Computed values

Calculations on CoNiBe2 (Pmc21) with r2SCAN yield a modulus of rigidity (G) of 81 GPa and a modulus of elasticity of 212 GPa.
Calculations on the (011) surface of Nb6IrSi (Pmna) with r2SCAN yield a surface energy of 2.47 J/m2.